Simulation summary

Mg<sub>4</sub>N<sub>2</sub>Se [Cmcm, #63] was studied in GGA-PBEsol, where its electron effective mass equals 0.14 electron masses.
Within GGA-PBEsol, 2H-tungsten diselenide is found to have an electron effective mass of 0.49 electron masses.